Simulation summary

When CoTe5 in P2/m is calculated with HSE (remark: doubtful: it relaxed to a cell whose proportions differ from the given one's by over 8%), the calculated band gap is 0.00 eV.
We ran r²SCAN on TaV2 in #63 (remark: without LO-TO splitting) and found that its top optical phonon is 258 cm⁻¹.
We ran GGA-PBEsol on Sr2As2O2Te3 in #12 and found that its hole mass (harmonic mean over directions) is 0.229 m_e, its shear modulus (Hill average) is 23.95 GPa, its Young's modulus (Hill average) is 58.93 GPa, its Poisson's ratio (Hill average) is 0.230 and its longitudinal speed of sound in a polycrystal is 3.490 km/s.
When CeAgO in #129 is calculated with MACE-MPA-0 (machine-learned potential), the shear modulus (Hill average) is 30.72 GPa, the Young's modulus (Hill average) is 79.33 GPa, the elastic constant C11 is 103.8 GPa, the elastic constant C12 is 46.43 GPa, the elastic constant C13 is 42.74 GPa and the elastic constant C33 is 98.85 GPa.
We ran HISS+SOC on Ta3NbW4 in #65 and found that its density of states within about 0.2 eV of the Fermi level is 0.659 states/eV per atom.
We ran GGA-PBEsol on Cd2Hg3Zn3S8 in #156 and found that its energy of formation is -0.51 eV per atom.
When WTiAl10 in #149 is calculated with WC, the energy of formation is -0.17 eV per atom.
When TiPt2Ni in #123 is calculated with RPA@PBEsol (remark: doubtful: it includes the strain energy of another functional's geometry), the energy of formation is -0.81 eV per atom.
When CdB2GeO6 in R-3 is calculated with GW (G0W0@r2SCAN), the calculated smallest direct gap is 6.332 eV.
When GeSi6C in R3m (at 15 GPa) is calculated with r²SCAN, the change in volume is -11.00 %.
We ran r²SCAN on AuGa5 in P-62m and found that its density is 8.417 g/cm³, its mean distance to the nearest neighbour is 2.841 Å, its lattice constant a is 5.255 Å, its lattice constant c is 4.500 Å and its mean distance from the Ga site to its 12 nearest neighbours is 2.945 Å.
When Ni2CuAl3 in #65 (at 20 GPa) is calculated with MS1, the volume is 10.9 Å³ per atom.
We ran optB88-vdW on In3BN3P in P3m1 (+2% biaxial strain in the (11-20) plane, other dimensions held) and found that its energy relative to the unstrained cell is 11.20 meV/atom and its mean in-plane stress, positive in tension is 5.508 GPa.
When InGaBAs3 in #44 is calculated with PET-MAD-S 1.6 (machine-learned potential), the lowest optical phonon at the zone centre (negative if imaginary) is 59.58 cm⁻¹, the mean lattice thermal conductivity at 300 K is 17.53 W/(m K) and the mean lattice thermal conductivity at 300 K with a single isotope of each element is 17.79 W/(m K).
When LaYO4 in #8 is calculated with OFR2, the volume is 13.8 Å³ per atom.
We ran PET-OMAD-S (machine-learned potential) on Cd3Hg3Se2S4 in Cm and found that its elastic Debye temperature is 170.3 K.